DFT results

W2Mo2S5Se3 (space group No. 156), (0001) plane strained biaxially by +3.6% / rVV10 / calculated bandgap 0.00 eV
In2TeS (space group No. 46), +1% [100] uniaxial strain / DFT-PBEsol / atomic volume 27.7 Å^3/atom